Y2ZnGe2 (C2/m) was studied in DFT (r2SCAN), where its closest Zn–Ge contact distance equals 2.52 Å, its shortest Ge–Ge distance equals 2.59 Å and its closest Y–Ge contact distance equals 2.95 Å.